Simulation summary

Within r²SCAN+D3(BJ), hexagonal WTiS2Se2 (space group P-6m2) ((0001) plane strained biaxially by +2.4%) is found to have a lattice constant a of 3.395 Å, a lattice constant c of 12.35 Å, a density of 6.115 g/cm³, a mean distance to the nearest neighbour of 2.502 Å, a shortest distance from Ti to its first shell of neighbours of 2.456 Å and a longest distance from Ti to its first shell of neighbours of 2.456 Å.
Within r2SCAN, monoclinic ScGa3Al3N7 (space group Cm) (under uniaxial strain of -3% in the [010] direction) is found to have a lattice constant a of 10.55 Å, a lattice constant b of 3.082 Å, a lattice constant c of 9.703 Å, a density of 4.586 g/cm³, a mean distance to the nearest neighbour of 1.908 Å and a shortest distance from Sc to its first shell of neighbours of 2.034 Å.